Calculated properties

## Ca6AlPbO2 (Fm-3m)
HSE06 results
bulk modulus: 55 GPa

## TaVMoIr (F-43m)
PBEsol results
bulk modulus: 271 GPa

## monoclinic CaPb4Se3S2 (Cm)
PBEsol results
bulk modulus: 56 GPa

## tetragonal ordered In0.4Ga0.2Al0.4N (I-4m2)
PBEsol results
bulk modulus: 170 GPa

## cubic Mo6PtCu (Pm-3)
PBEsol results
bulk modulus: 274 GPa

## Cs2PtF6 (Fm-3m)
PBEsol results
bulk modulus: 17 GPa

## trigonal HfMoSi2C4 (P3m1)
PET-OMat-S (machine-learned potential) results
bulk modulus: 184 GPa

## Sc2SeP (R-3m)
HSE06 results
bulk modulus: 95 GPa

## orthorhombic Ba2PbSrO4 (Cmmm)
PBEsol results
bulk modulus: 86 GPa

## orthorhombic TaMo2Cu6Al3 (Cmmm)
MACE-MPA-0 (machine-learned potential) results
bulk modulus: 169 GPa

## tetragonal Hf5W (P4/mmm)
HISS results
bulk modulus: 118 GPa

## rhombohedral Hf2Ta3Pt (R-3m)
PBEsol results
bulk modulus: 190 GPa